DFT results

crystal, symmetry, method, result
post-perovskite CaIrO₃, -, r2SCAN, average net Bader charge per Ca atom 1.59 e; average net Bader charge per Ir atom 1.69 e; average net Bader charge per O atom -1.09 e
YCoNiB₂, "I-4m2, No. 119", r2SCAN, average net Bader charge per Y atom 1.77 e; average net Bader charge per Co atom -0.17 e; average net Bader charge per Ni atom -0.23 e; average net Bader charge per B atom -0.69 e